Computed values

compound; system; theory; remark; infrared band strength per cell for out-of-plane polarisation [km/mol]
slab of Si(001) with an otherwise unterminated 2×1 surface; band of the Ge-Cl stretch of Cl bonded to Ge (one mode per cell) at the reacting site before the step Cl* + H* → HCl(g) (at neighbouring atoms of two dimers in one row (Ge-Cl and Ge-H)), cell covering 2.4 square nanometres; GGA-PBEsol; not checked against measurements; 16